First-principles data

[transition-state theory on HSE06-D3(BJ)//r2SCAN+rVV10] a-Si3N4 with 4.3 NH2/nm² and 4.3 NH/nm², reaction N-H* + Mo(NMe2)4 → N-Mo(NMe2)3* + HNMe2 (Mo(NMe2)4 = tetrakis(dimethylamido)molybdenum), 1.16 nm² cell, gas at 10 Pa (remark: r2SCAN+rVV10 missed its lab check on sticking probabilities; a structure isn't fully relaxed; its edge-sharing tetrahedra may be unusually reactive; one patch of a glass that a learned potential made; the slab has a lower form): log10 of the reverse rate constant in s⁻¹ (250 °C) = 12.1
[transition-state theory on optB88-vdW//r2SCAN+rVV10] bare (100) face of TiN, reaction MoCl5 → MoCl4* + Cl* at a full inhibitor layer of pivalic acid (bound by tBuCOOH → C5H9O2* + ½ H2; 3.9 per nm²), 1.78 nm² cell, gas at 10 Pa (remark: not checked against measurements; a product has no bond to the surface, and might desorb; an unconfirmed saddle; each molecule is taken to wait as the bound ion; the reference layer relaxed to a lower form; with estimated vibrations): log10 of the reverse rate constant in s⁻¹ (400 °C) = -1.3
[transition-state theory on r2SCAN+rVV10] Mo(110) (clean surface), reaction Ru(C6H6)(chd) → Ru(C6H6)* + chd* (Ru(C6H6)(chd) = (benzene)(1,3-cyclohexadiene)ruthenium), 1.12 nm² cell, gas at 10 Pa (remark: this method missed its lab check on sticking probabilities; from a constrained structure, not a true saddle; with estimated vibrations): log10 of the reverse rate constant in s⁻¹ (250 °C) = 4.1
[transition-state theory on optB88-vdW//r2SCAN+rVV10] Ru(0001) (clean surface), reaction Ru(dmpd)2 → C14H21Ru* + H* (by C-H scission; Ru(dmpd)2 = bis(2,4-dimethylpentadienyl)ruthenium) at a full inhibitor layer of bis(dimethylamino)dimethylsilane (bound by SiMe2(NMe2)2 → SiC6H17N2* + ½ H2; 1.9 per nm²), less one molecule per cell,, 1.57 nm² cell, gas at 10 Pa (remark: not checked against measurements; a higher saddle may lie on the way; a spectator ligand has slipped on or left its metal; an unconfirmed saddle; the inhibitors move aside, over an unknown barrier; with estimated vibrations): log10 of the reverse rate constant in s⁻¹ (250 °C) = 10.3, log10 of the reaction probability per collision (250 °C) = -0.1
[transition-state theory on optB88-vdW//r2SCAN+rVV10] a-HfO2 (6.7 OH/nm²), reaction Hf(NMe2)4 → HfC8H24N4(H)* (in which the surface's O-H bond parts, with what it took from the surface in brackets; Hf(NMe2)4 = tetrakis(dimethylamido)hafnium) at a full inhibitor layer of hexafluoroacetylacetone (enol) (bound by Hhfac + OH* → C5HO2F6* + H2O; 2.5 per nm²), 1.19 nm² cell, gas at 10 Pa (remark: not checked against measurements; an unconfirmed saddle; one patch of a glass that a learned potential made; other bonds change too; with estimated vibrations): log10 of the reverse rate constant in s⁻¹ (250 °C) = 10.2
[transition-state theory on rev-vdW-DF2//r2SCAN+rVV10] bare Cu(111), reaction CH3S* → CH3* + S* at a full inhibitor layer of methanethiol (bound by MeSH → CH3S* + ½ H2; 6.1 per nm²), 1.48 nm² cell (remark: r2SCAN+rVV10 missed its lab check on layers' densities and losses; other bonds change too; the products may lie far above their lowest places): log10 of the reverse rate constant in s⁻¹ (250 °C) = 6.3
[transition-state theory on optB88-vdW//r2SCAN+rVV10] bare W(110), reaction Si(OH)(OtBu)3 → Si(OH)(OtBu)2* + OtBu* (Si(OH)(OtBu)3 = tris(tert-butoxy)(hydroxy)silane), 1.13 nm² cell, gas at 10 Pa (remark: r2SCAN+rVV10 missed its lab check on sticking probabilities; crowded by its periodic images; with estimated vibrations): log10 of the reverse rate constant in s⁻¹ (250 °C) = -0.2, log10 of the reaction probability per collision (250 °C) = 0.0
[transition-state theory on optB88-vdW//r2SCAN+rVV10] amorphous Al2O3 with 7.2 OH per nm², reaction O-H* + Ru(C6H6)(chd) → O-Ru(C6H6)(chd·H)* (Ru(C6H6)(chd) = (benzene)(1,3-cyclohexadiene)ruthenium), 1.11 nm² cell, gas at 10 Pa (remark: r2SCAN+rVV10 missed its lab check on sticking probabilities; a lower path may exist; one patch of a glass that a learned potential made; other bonds change too; the slab has a lower form): log10 of the reverse rate constant in s⁻¹ (250 °C) = 5.7
[transition-state theory on rev-vdW-DF2//r2SCAN+rVV10] bare C54-TiSi2(001), reaction RuCp2 → C10H9Ru* + H* (by C-H scission, with further changes of bonds; RuCp2 = bis(cyclopentadienyl)ruthenium), 1.57 nm² cell, gas at 10 Pa (remark: this method missed its lab check on sticking probabilities; a higher saddle may lie on the way; other bonds change too; the slab has a lower form): log10 of the reverse rate constant in s⁻¹ (250 °C) = 3.5, log10 of the reaction probability per collision (250 °C) = 0.0
[transition-state theory on rev-vdW-DF2//r2SCAN+rVV10] α-cristobalite SiO2(101) with 4.9 NH2 per nm², reaction N-H* + MoCl5 → N-MoCl4* + HCl, 1.63 nm² cell, gas at 10 Pa (remark: this method missed its lab check on sticking probabilities; the adsorbed by-product has given its proton to another atom; the slab has a lower form; the surface is metastable, as it has a lower form): log10 of the reverse rate constant in s⁻¹ (250 °C) = 10.6